First-principles data

When tetragonal HgF (space group I4/mmm) (at 2 GPa) is calculated with HSE06+D3, the calculated smallest direct gap is 3.593 eV.